First-principles data

We ran DFT (LDA) on a neutral vacant Ge site (Va_Ge) in hexagonal tricopper germanide (Cu3Ge) (space group #194) (supercell size: 24 atoms) and found that its near-Fermi-level density of states (DOS, window half-width ≈ 0.4 eV) is 0.274 states/eV per atom.
When monoclinic Ru2Pt5AgAl7 (space group #8) is calculated with DFT-PBEsol, the near-Fermi-level density of states (DOS, window half-width ≈ 0.4 eV) is 0.607 states/eV per atom.
When neutral antisite Fe on the Hf sublattice (Fe_Hf) in tetragonal HfFe2Al (space group #123) (supercell size: 32 atoms) is calculated with BEEF-vdW, the near-Fermi-level density of states (DOS, window half-width ≈ 0.4 eV) is 0.923 states/eV per atom, the spin polarization near the Fermi level is -27.87 %, the net μ_spin per cell is 7.555 Bohr magnetons and the largest single-site spin moment (m_max) is 2.310 Bohr magnetons.
When orthorhombic La2SnSe5 (space group #55) is calculated with DFT-PBEsol, the near-Fermi-level density of states (DOS, window half-width ≈ 0.4 eV) is 0.192 states/eV per atom.
When orthorhombic Ca2Ni2Zn (space group #71) is calculated with DFT-r2SCAN, the near-Fermi-level density of states (DOS, window half-width ≈ 0.4 eV) is 0.519 states/eV per atom.
When a Fe-for-W substitution (Fe_W) in orthorhombic VWGeSi3 (space group #38) (1/6 substitution) is calculated with r2SCAN+rVV10, the near-Fermi-level density of states (DOS, window half-width ≈ 0.4 eV) is 0.314 states/eV per atom.
We ran vdW-DF3-opt2 on CaPt2B2C (space group I4/mmm) and found that its near-Fermi-level density of states (DOS, window half-width ≈ 0.4 eV) is 0.172 states/eV per atom.
When an Al-for-Ga substitution (Al_Ga) in tetragonal Mg5GaSn (space group #123) (1/8 substitution) is calculated with r2SCAN+SOC (remark: doubtful), the near-Fermi-level density of states (DOS, window half-width ≈ 0.4 eV) is 0.252 states/eV per atom.
We ran HSE12s on a Sc-for-Sn substitution (Sc_Sn) (10-fold site) in hexagonal Pt2Sn3 (space group #194) (Sc doping level: 4.17%) and found that its near-Fermi-level density of states (DOS, window half-width ≈ 0.4 eV) is 0.262 states/eV per atom.
We ran r2SCAN+SOC on monoclinic Pd3Te4 (space group #12) and found that its near-Fermi-level density of states (DOS, window half-width ≈ 0.4 eV) is 0.493 states/eV per atom.
When tetragonal SrMgGaGe2 (space group #119) is calculated with mBEEF, the near-Fermi-level density of states (DOS, window half-width ≈ 0.4 eV) is 0.321 states/eV per atom.
When a neutral vacant Li site (Va_Li) (6-fold site) in rhombohedral Li2NiO6I (space group #146) (supercell size: 40 atoms) is calculated with DFT-r2SCAN, the near-Fermi-level density of states (DOS, window half-width ≈ 0.4 eV) is 0.208 states/eV per atom, the spin polarization near the Fermi level is 62.53 %, the net μ_spin per cell is 3 Bohr magnetons and the largest single-site spin moment (m_max) is 0.978 Bohr magnetons.
We ran DFT-PBEsol on a Cd-for-Pt substitution (Cd_Pt) in damiaoite (PtIn2) (Cd doping level: 12.5%) and found that its near-Fermi-level density of states (DOS, window half-width ≈ 0.4 eV) is 0.401 states/eV per atom.
We ran vdW-DF on Ba2SrFeO6 (space group I4/m) and found that its near-Fermi-level density of states (DOS, window half-width ≈ 0.4 eV) is 0.490 states/eV per atom, its spin polarization near the Fermi level is -59.72 % and its largest single-site spin moment (m_max) is 2.339 Bohr magnetons.
We ran DFT-r2SCAN on a neutral Pt vacancy in PtNi3GeSi3 (space group R3) (32-atom cell) and found that its near-Fermi-level density of states (DOS, window half-width ≈ 0.4 eV) is 0.391 states/eV per atom.
We ran SG4 on rhombohedral LaYP2 (space group #166) and found that its near-Fermi-level density of states (DOS, window half-width ≈ 0.4 eV) is 0.147 states/eV per atom.
When V7Ge (space group Pm-3) is calculated with DFT (LDA), the near-Fermi-level density of states (DOS, window half-width ≈ 0.4 eV) is 1.069 states/eV per atom.
When the neutral Sr self-interstitial (Sr_i) in hexagonal SrRh6SbAs3 (space group #187) (supercell size: 33 atoms) is calculated with mBEEF, the near-Fermi-level density of states (DOS, window half-width ≈ 0.4 eV) is 0.458 states/eV per atom.
When a neutral vacant Ca site (Va_Ca) in tetragonal Ca2Ni3P4 (space group #115) (supercell size: 36 atoms) is calculated with DFT-r2SCAN, the near-Fermi-level density of states (DOS, window half-width ≈ 0.4 eV) is 0.533 states/eV per atom.
When a neutral vacant Al site (Va_Al) (site 4 of 5) in tetragonal Sr2Al7Si (space group #115) (supercell size: 40 atoms) is calculated with HSE12s, the near-Fermi-level density of states (DOS, window half-width ≈ 0.4 eV) is 0.267 states/eV per atom.
We ran DFT-PBEsol on a Co-for-Cu substitution (Co_Cu) (site 1 of 2) in tetragonal Cu3AsS4 (space group #121) (1/15 substitution) and found that its near-Fermi-level density of states (DOS, window half-width ≈ 0.4 eV) is 0.366 states/eV per atom.
We ran DFT-r2SCAN on paramontroseite vanadium(IV) oxide and found that its near-Fermi-level density of states (DOS, window half-width ≈ 0.4 eV) is 0.415 states/eV per atom, its spin polarization near the Fermi level is 99.93 % and its largest single-site spin moment (m_max) is 0.920 Bohr magnetons.
We ran r2SCAN+D3(BJ)-ATM on P substituting for N (site 2 of 2) in Hf4InN3 (space group P63/mmc) (1 in 18) and found that its near-Fermi-level density of states (DOS, window half-width ≈ 0.4 eV) is 0.234 states/eV per atom.
When Sn substituting for In in MgAuIn (space group F-43m) (1 in 16) is calculated with optB88-vdW (remark: doubtful), the near-Fermi-level density of states (DOS, window half-width ≈ 0.4 eV) is 0.431 states/eV per atom.
When TaNbS4 (space group P2/m) is calculated with mBEEF, the near-Fermi-level density of states (DOS, window half-width ≈ 0.4 eV) is 0.488 states/eV per atom.
When a Pd-for-Pt substitution (Pd_Pt) in tetragonal Sc3Pt2Au (space group #123) (1/8 substitution) is calculated with DFT (LDA), the near-Fermi-level density of states (DOS, window half-width ≈ 0.4 eV) is 0.708 states/eV per atom.
We ran DFT-r2SCAN on In substituting for Pd (site 1 of 5) in NbPd14Zn (space group P4/mmm) (1 in 28) (remark: doubtful: the average over energy may be far from the value at the Fermi level itself, and can even change the other way) and found that its near-Fermi-level density of states (DOS, window half-width ≈ 0.4 eV) is 0.876 states/eV per atom.
When neutral antisite Zr on the Ba sublattice (Zr_Ba) in monoclinic Ba2LaZrO6 (space group #12) (supercell size: 30 atoms) is calculated with DFT-r2SCAN, the near-Fermi-level density of states (DOS, window half-width ≈ 0.4 eV) is 0.648 states/eV per atom.
We ran EV93 on a neutral Sn vacancy (next to 1 Au and 1 Sn) in Sr3AuSn3 (space group P-1) (28-atom cell) and found that its near-Fermi-level density of states (DOS, window half-width ≈ 0.4 eV) is 0.357 states/eV per atom.
We ran r2SCAN+rVV10 on a neutral Co vacancy in ScRhCoIn (space group F-43m) (32-atom cell) and found that its near-Fermi-level density of states (DOS, window half-width ≈ 0.4 eV) is 0.438 states/eV per atom.
When an Y-for-Nb substitution (Y_Nb) (7-fold site) in tetragonal Nb5Te4 (space group #87) (1/15 substitution) is calculated with DFT-PBEsol, the near-Fermi-level density of states (DOS, window half-width ≈ 0.4 eV) is 0.604 states/eV per atom.
We ran DFT-r2SCAN on Zr substituting for Nb in NbWCo4 (space group P-3m1) (1 in 6) and found that its near-Fermi-level density of states (DOS, window half-width ≈ 0.4 eV) is 1.421 states/eV per atom.